Computed values

Calculations on Sn at the Σ3 (111)[1-10] symmetric tilt grain boundary in bcc W (one solute atom per 0.70 nm²) with DFT-r2SCAN (remark: not checked against measurements) yield a FS segregation energy with the solute in its most stable site on either fracture surface, substitutional site in bulk W as zero (negative = bound) of -3.65 eV.